Computed values

[DFT (PBEsol)] β-distrontium silicate, magnesium substituting for strontium (17-fold site), 1 in 16: calculated largest energy gap near the Fermi level = 4.372 eV, calculated E_LUMO − E_HOMO = 4.372 eV
[DSH] AuPO4 (C2/c), Se substituting for O (site 2 of 2), 6.25% Se (remark: doubtful): calculated largest energy gap near the Fermi level = 3.380 eV